crystal	symmetry	theory	result
Ta₅Ga₂Sb	No. 69	r²SCAN	electrons per atom (filled shells, Ta 5d) 4.1; band centre from the Fermi level (filled shells, Ta 5d) -2.32 eV; electrons per atom (filled shells, Ga 4s) 1.0; band centre from the Fermi level (filled shells, Ga 4s) -7.53 eV; electrons per atom (filled shells, Ga 4p) 2.5; band centre from the Fermi level (filled shells, Ga 4p) -3.40 eV
K₂TlAcO₄	No. 10	r²SCAN	electron density of states mass 0.36 m_e; effective density of conduction states at 300 K 5.3e+18 per cm³; distance to the next conduction band 3.49 eV; hole mass 2.6 m_e; hole density of states mass 2.6 m_e; effective density of valence states at 300 K 1e+20 per cm³